First-principles data

| formula | space group | method | result |
|---|---|---|---|
| RbFe3(CO3)4 | C2 | r2SCAN+U shifted to the HSE06 gap | computed excess of the optical onset over the energy gap 0.00 eV; photon energy hν at the 10 per micron onset of direct absorption 3.78 eV; coefficient of direct absorption for 589 nm light 0.64 per μm; maximum theoretical PV efficiency for a 0.5-micrometer-thick absorber (direct absorption only) 19.1 % |
| Sn6Te5Se | C2/m, #12 | r2SCAN+rVV10 | V/N 30.9 Å³ per atom |
| Au3Nb2Ta4C3 | C2/c, #15 | r2SCAN | Ta–C nearest-neighbor distance 2.16 Å; Nb–C nearest-neighbor distance 2.19 Å; Ta–Au nearest-neighbor distance 2.89 Å |
| In3BiTe4 | Immm, #71 | r2SCAN+rVV10 | average Bader charge of Bi 0.61 e; average Bader charge of In 0.65 e; average Bader charge of Te -0.64 e |
| Hf2Rh2In | P4/mbm | r2SCAN | reflectance at 450 nm 46 %; reflectance at 550 nm 48 %; reflectance at 633 nm 47 %; reflectance at 650 nm 48 % |
| V2RbBr8 | P-1, #2 | HSE06 | largest unsigned sphere-projected magnetic moment among vanadium sites 1.72 μB |
| Zn2NiCo | P4/mmm, #123 | r2SCAN | magnetic moment per atom 0.00 μB/atom |
| FeBi2CaO6 | R3, #146 | r2SCAN+U | CBM effective mass 11.00 mₑ |